Simulation summary

Formula  Space group  Theory  Remark  Result
RuSn  Pm-3m  r²SCAN  doubtful  N(E) within ~0.4 eV of E<sub>F</sub> 0.375 states/eV per atom
Hf<sub>2</sub>TeSe<sub>5</sub>  Pm  BEEF-vdW  -  N(E) within ~0.4 eV of E<sub>F</sub> 0.123 states/eV per atom; ΔH<sub>mix</sub> relative to HfSe<sub>3</sub> (P21/m) and HfTe<sub>3</sub> (P21/m) -6.444 meV/atom
AgIrCaBaN  Imma  GGA-PBEsol  -  N(E) within ~0.4 eV of E<sub>F</sub> 0.375 states/eV per atom; arithmetic mean of the Voigt and Reuss shear moduli 37.14 GPa; polycrystalline Young's modulus (Hill) 95.48 GPa; Γ-point frequency of the computational cell's topmost phonon branch 880.1 cm-1; ΔH<sub>mix</sub> relative to Ba<sub>2</sub>IrAgN (P4/mmm) and Ca<sub>2</sub>IrAgN (P4/mmm) 57.94 meV/atom; ν (Hill average) 0.285
Hf2Ti3VN6  P-3m1  r2SCAN+rVV10  -  N(E) within ~0.4 eV of E<sub>F</sub> 0.484 states/eV per atom
NbMo3  P4/mmm  HSE  -  N(E) within ~0.4 eV of E<sub>F</sub> 0.396 states/eV per atom; Γ-point frequency of the computational cell's topmost phonon branch 282.9 cm-1
Hf<sub>3</sub>STe<sub>4</sub>Se  P1  optB88-vdW  -  N(E) within ~0.4 eV of E<sub>F</sub> 0.188 states/eV per atom
Nb3AlCN  P-3m1  r2SCAN+SOC  -  N(E) within ~0.4 eV of E<sub>F</sub> 0.415 states/eV per atom
TiRhNi2  P4/mmm  r2SCAN+rVV10  -  N(E) within ~0.4 eV of E<sub>F</sub> 0.513 states/eV per atom; electron spin polarization in an energy window around E<sub>F</sub> -46.63 %; maximum spin magnetic moment on a single atom 0.400 μB
Zr<sub>2</sub>TiWS<sub>8</sub>  C2/m  r2SCAN+D3(BJ)-ATM  -  N(E) within ~0.4 eV of E<sub>F</sub> 0.371 states/eV per atom
CuPSe  Pnma  r²SCAN  -  N(E) within ~0.4 eV of E<sub>F</sub> 0.187 states/eV per atom
Pt5Au  P2/m  optB88-vdW  -  N(E) within ~0.4 eV of E<sub>F</sub> 1.303 states/eV per atom
Rh6CuNiAl4  I4/mmm  rev-vdW-DF2  -  N(E) within ~0.4 eV of E<sub>F</sub> 0.698 states/eV per atom; electron spin polarization in an energy window around E<sub>F</sub> -25.28 %; maximum spin magnetic moment on a single atom 0.875 μB
Hf2ZrPt3Ni3Zn3  Imm2  HSE  -  N(E) within ~0.4 eV of E<sub>F</sub> 0.469 states/eV per atom
NbW<sub>3</sub>Si<sub>8</sub>  P4/mmm  r2SCAN+SOC  -  N(E) within ~0.4 eV of E<sub>F</sub> 0.182 states/eV per atom
HfZr2Ga3Al6  Fmmm  MS2  -  N(E) within ~0.4 eV of E<sub>F</sub> 0.322 states/eV per atom
In<sub>2</sub>ICl  C2/m  GGA-PBEsol  -  N(E) within ~0.4 eV of E<sub>F</sub> 0.078 states/eV per atom; arithmetic mean of the Voigt and Reuss shear moduli 6.73 GPa; polycrystalline Young's modulus (Hill) 17.49 GPa; Γ-point frequency of the computational cell's topmost phonon branch 219.5 cm-1; ν (Hill average) 0.300; polycrystalline longitudinal elastic wave velocity v<sub>l</sub> 2.313 km/s